We ran LDA on a 2D slab of Po2Bi2S (R-3m, no. 166) (1 layer) and found that its ionization energy is 5.04 eV.

We ran r²SCAN on the (100) surface of Mg3MnO4 (I4/mmm) (4.3 Å film) (remark: not the ground state) and found that its ionization energy is 2.86 eV.

When a 2D slab of VSe2H (R3m, no. 160) (2 layers) is calculated with r2SCAN+D3(BJ), the ionization energy is 5.67 eV.

When the (100) surface of YInSe3 (P21/m) (13.9 Å film) is calculated with r²SCAN, the ionization energy is 5.86 eV.

We ran r2SCAN+D3(BJ)-ATM on the (010) surface of wolframite-type ScNbO4 (P2/c) (5.7 Å film) and found that its ionization energy is 8.11 eV.

When SrMg2F6(11-20) surface (P-31m, no. 162) (10.5 Å film) is calculated with HSEsol, the ionization energy is 9.96 eV.

We ran optB86b-vdW on potassium cyanide(010) surface (Cc, no. 9) (10.9 Å film) and found that its ionization energy is 6.08 eV.

When tin monosulfide(001) surface (P4/nmm, no. 129) (11.8 Å film) is calculated with HISS, the ionization energy is 4.85 eV. Experiment gives SnS (Pnma) an ionisation energy of 4.71 eV (single crystal, 300 K, XPS).

When a sheet of Hf2ZrS2Se4 is calculated with rVV10, the ionization energy is 5.86 eV.

When Tl2HSBr(100) surface (P2_1/m, no. 11) (18.0 Å film) is calculated with N12, the ionization energy is 4.68 eV.

We ran HSE06 on a slab cut parallel to the (010) plane of Ga3Al2NP4 (about 8 Å thick (on the ordered crystal's own axes), with Sb for the outermost P) and found that its ionization energy is 5.24 eV.

We ran HSE06+D3 on a 2D slab of TiSn3S8 (P2/m, no. 10) (1 layer) and found that its ionization energy is 7.07 eV.